1. bilayer with SnO on top of MoSSe: r2SCAN+rVV10 E$_{bind}$ 13.4 meV/Å^2, vertical distance between the layers 3.76 Å, dipole-induced potential step at the interface -0.0694 eV
2. bilayer with WTeSe on top of SnSe: r2SCAN+rVV10 E$_{bind}$ 20.1 meV/Å^2, vertical distance between the layers 3.35 Å, dipole-induced potential step at the interface 0.0152 eV
3. bilayer with Bi$_2$Te$_3$ on top of WSe$_2$: r2SCAN+rVV10 E$_{bind}$ 15.2 meV/Å^2, vertical distance between the layers 3.60 Å, dipole-induced potential step at the interface 0.0380 eV
4. bilayer with PdSe$_2$ on top of HfS$_2$: r2SCAN+rVV10 E$_{bind}$ 14.0 meV/Å^2, vertical distance between the layers 3.27 Å, dipole-induced potential step at the interface -0.0844 eV